Computed values

Within r2SCAN, for the best-conducting or the mean polarisation, PdZnAs (F-43m) (remark: above a zero of ε1 at 1.78 eV that is too damped to count) is found to have an energy of the lowest plasmon for the best-conducting or the mean polarisation of 15.41 eV.
hexagonal SrZn (P63/mmc) was studied in r2SCAN, for the best-conducting or the mean polarisation, where its energy of the lowest plasmon for the best-conducting or the mean polarisation equals 8.99 eV.